First-principles data

optB88-vdW predicts that PtPdTeSe3 in Pc (+2% biaxial strain in the (001) plane) (remark: doubtful: it relaxed to a cell whose proportions differ from the given one's by over 8%) has a volume per atom of 25.4 Å^3/atom.
PET-OMAD-S+D3(BJ) (machine-learned potential) predicts that ordered In0.25Ga0.25Al0.5N in Pm has a volume per atom of 11.7 Å^3/atom.
optB88-vdW gives ordered In0.4Ga0.6Sb in Imm2 (uniaxial strain ∥ [100]: -3.6%) a volume per atom of 32.4 Å^3/atom.
SevenNet-l3i5 (machine-learned potential) predicts that ordered Mg0.25Cd0.75O in Cm has a volume per atom of 15.8 Å^3/atom.